Simulation summary

With RPBE, we obtain for Sn at the (11-24)[1-100] symmetric tilt grain boundary in hcp Ru (1.55 solute atoms per nm²) (remark: the same calculation in r2SCAN missed its lab check) a minimum segregation energy over all sites, relative to the most stable bulk Ru site (negative if bound) of -1.08 eV.